Computed values

## Yb on Ga2AsSb(110)
DFT-r2SCAN results
interface energy: -2.06 J/m²

## InP(110) [F4̄3m]/PbCl₂(100) [Pnma] heterojunction
r2SCAN+rVV10 with HSE06 band edges results
remark: this method missed its lab check
conduction offset (film less substrate): -0.59 eV

## monoclinic Ba₄Rh in P2/m
r2SCAN+rVV10 results
resistivity times mean free path along worst axis: 35.5 ×10⁻¹⁶ Ω m²
spin polarisation of current: -9 %

## melilite-type Sr₂MgGe₂O₇, holes
r2SCAN with spin–orbit coupling results
remark: The holes are so heavy that they may hop rather than move in bands, which the calculation assumes
highest power factor over relaxation time (300 K): 15 ×10¹⁰ W/(m K² s)
highest power factor over relaxation time (600 K): 16 ×10¹⁰ W/(m K² s)
highest power factor over relaxation time (900 K): 14 ×10¹⁰ W/(m K² s)

## cubic IrGa in P2₁3
DFT-r2SCAN results
field gradient Vzz (Ir): 14.6 ×10²¹ V/m²
field gradient's asymmetry (Ir): 0.00
quadrupole coupling size (Ir): 288 MHz
highest NQR line (Ir): 144 MHz

## tetragonal BaMg₂CoGa in P4/mmm
r2SCAN with spin–orbit coupling results
orbital moments (spins along a, Co): 0.070 μB

## tetragonal BeAl₂SiN₄ in I4̄2m
DFT-r2SCAN results
powder d: 0.54 pm/V
largest d with pump and harmonic polarised alike: 0.74 pm/V
Miller ratio: 0.015 pm/V

## monoclinic Ag₂PO₃F in C2/c, Cl_O defect, 8f site at (0.15, 0.15, 0.11), most favorable growth conditions for the defect
r2SCAN with HSE06 band edges results
formation energy with Fermi level at valence band top (charge +1): 0.68 eV

## trigonal Ba₃LaRh₂O₉ in P3̄m1
DFT-HSE06 results
computed band gap: 0.49 eV

## monoclinic Na₂LaNpS₄ in P2/m
DFT-r2SCAN results
computed band gap: 0.88 eV

## Cs2CoAuI6 in Fmmm
r2SCAN+U+rVV10 results
field gradient Vzz (Au): -16.3 ×10²¹ V/m²
field gradient's asymmetry (Au): 0.06
quadrupole coupling size (Au): 215 MHz
highest NQR line (Au): 108 MHz

## c-Si, S_Si defect
DFT-HSE06 results
remark: further charges may be stable
zero phonon line (electron capture at charge +2): 0.72 eV
relaxation energy (electron capture at charge +2): 0.09 eV
mean phonon energy (electron capture at charge +2): 41 meV
emission peak if radiative (electron capture at charge +2): 0.63 eV
emission width at 300 K (electron capture at charge +2): 0.18 eV

## tetragonal USbS in P4/nmm
DFT-r2SCAN results
daylight through a 10 nm film: 49 %

## NiPt2Ag in R3m
r2SCAN with spin–orbit coupling results
orbital moments (spins along c, Ni): 0.044 μB
orbital moments (spins along a, Ni): 0.008 μB

## TlInS₂-III, holes
HSE06 with spin–orbit coupling results
highest power factor over relaxation time (900 K): 27 ×10¹⁰ W/(m K² s)

## KLiHg2Br6 in R-3
r2SCAN+rVV10 results
field gradient Vzz (Hg): 53.1 ×10²¹ V/m²
field gradient's asymmetry (Hg): 0.00
quadrupole coupling size (Hg): 497 MHz
highest NQR line (Hg): 248 MHz

## monoclinic KAgRu₂O₈ in C2/m
DFT-r2SCAN results
spin wave stiffness: 161 meV Å²
exchange stiffness: 0.69 pJ/m

## monolayer WSSe stacked on monolayer PbI₂
HSE06 with a spin-orbit shift results
computed lower sheet's gap: 2.450 eV
computed upper sheet's gap: 1.904 eV

## V2RhIr in P4/mmm
r2SCAN with spin–orbit coupling results
magnetic anisotropy constant: 0.24 MJ/m³
magnetic anisotropy energy: 0.040 meV per magnetic atom

## Ti2Pd4In3 in C2/m
DFT-r2SCAN results
states at the Fermi level: 0.63 per eV per atom

## VNi3Pt3 in P63/m
r2SCAN with spin–orbit coupling results
orbital moments (spins along c, V): 0.000 μB
orbital moments (spins along c, Ni): 0.026 μB
orbital moments (spins along c, Pt): 0.030 μB
orbital moments (spins along a, V): -0.025 μB
orbital moments (spins along a, Ni): 0.036 μB
orbital moments (spins along a, Pt): 0.035 μB

## tetragonal MgNiIr₄Ga₂ in P4/mmm
r2SCAN with spin–orbit coupling results
magnetic anisotropy constant: -4.14 MJ/m³
magnetic anisotropy energy: -2.8 meV per magnetic atom

## TiFeNi14 in P4/mmm
r2SCAN with spin–orbit coupling results
orbital moments (spins along c, Ti): -0.010 μB
orbital moments (spins along c, Fe): 0.053 μB
orbital moments (spins along a, Ti): -0.010 μB
orbital moments (spins along a, Fe): 0.052 μB

## Al4SnO7 in Pmn21, V on Al's site, site 4b at 0.24 0.67 0.01, in the growth that favours it most
r2SCAN with HSE06 band edges results
formation energy with Fermi level in mid gap: 0.69 eV

## FeNi6Pt in P-6m2
r2SCAN with spin–orbit coupling results
orbital moments (spins along c, Fe): 0.052 μB
orbital moments (spins along c, Pt): 0.119 μB

## IrO₂(110) [P4₂/mnm] on GeSb₂Te₄(0001) [R3̄m]
r2SCAN+rVV10 with HSE06 band edges results
remark: this method failed a lab check: a barrier's change between two metals on one substrate
electron barrier: 0.12 eV
hole barrier: 0.00 eV

## Ti2VIr in Ama2
DFT-r2SCAN results
quadrupole coupling size (Ir): 75.4 MHz
highest NQR line (Ir): 39.2 MHz

## monoclinic Sr₃IrGa₃ in C2/m, 193Ir Mössbauer spectrum
DFT-r2SCAN results
quadrupole splitting (Ir): -2.17 mm/s
field gradient Vzz (Ir): -12.8 ×10²¹ V/m²
field gradient's asymmetry (Ir): 0.79

## Ce2(CN2)N2 in P-3m1, at 300 K
DFT-r2SCAN results
median lifetime (heat carriers along the worst direction): 19 ps

## marinite Li₂Mn(SO₄)₂, 300 K
r2SCAN+U results
four phonon percent of heat carrying phonons scattering: 14
tunnelling percent of conductivity: 14

## cubic Nb₃Sb₂Te₅ in I4̄3m
DFT-r2SCAN results
largest Pockels coefficient: 0.03 pm/V
largest n3r: 3.03 pm/V
largest n3r over the permittivity along the field: 0.13 pm/V

## monoclinic MnCrCl₆ in C2
r2SCAN with spin–orbit coupling results
orbital moments (spins along b, Mn): -0.004 μB
orbital moments (spins along b, Cr): -0.015 μB
orbital moments (spins along [0.85 0 1], Mn): -0.003 μB
orbital moments (spins along [0.85 0 1], Cr): -0.015 μB